First-principles data

According to GGA-PBEsol, the (010) surface plane of Sn₃GeSi₂ (space group Cm, monoclinic) (H-terminated 6.4 Å slab) has a surface energy γ relative to the bulk crystal and gas-phase H₂ of 0.292 J/m2.
When bulk TiSi2 (face-centred orthorhombic, Fddd) is measured, the band gap is 0 eV (a metal, no gap). At the LDA level, the (0001) surface plane of C40 TiSi₂ (t_film = 8.7 Å) shows a computed electronic band gap of 0.00 eV.